compound & system & functional & remark & quadrupole coupling C_Q of ⁶⁷Zn [MHz] & field-gradient asymmetry η \\
\hline
low-density non-crystalline InGaZnO₄ (mass density 5.53 g/cm³) & Zn atom (bonded to 4 O; 3.58 Å from the defect) (the higher in coupling of 2 such) at interstitial H (charge +1; as a hydroxyl; nearest metals Ga at 2.3 Å, Zn at 2.6 Å, Zn at 2.9 Å, Zn at 3.6 Å and Zn at 3.6 Å) & r2SCAN & such values missed their lab check; a learned potential made the glass; includes a lasting rearrangement of the glass; the sign means little, as η is near 1 & 28.0 & 0.97 \\